Computed values

Formula & System & Functional & Remark & E$_{ads}$ (negative for stable adsorption) [eV] \\
\hline
benzene adsorbed on diamond(100)-(2×1), with one H on each dimer atom & undissociated, 0.99 molecules/nm² & RPBE-D3//r2SCAN+rVV10 & not checked against measurements & -0.38 \\
MoO$_2$Cl$_2$ on an initially clean (010) face of NiSi, orthorhombic Pnma cell, shortest axis b & undissociated, 0.89 molecules/nm² & vdW-DF2 & not checked against measurements; may include a relaxation of the slab itself; the thin slab distorts; the surface is metastable, as it has a lower form & -1.83 \\